compound & space group & theory & theoretical smallest valence-to-conduction band separation at the same k-point [eV] \\
\hline
monoclinic CuVMoO$_6$ & #5 & hybrid DFT (HSE06) & 0.95 \\